Simulation summary

- Li2MnFeO4 [Imma], ion: Li, by: vacancy, directions: 1: a learned potential (on structures that it relaxed and DFT didn't) Li vacancy migration barrier along the lowest-energy path (machine-learning potential) 0.32 eV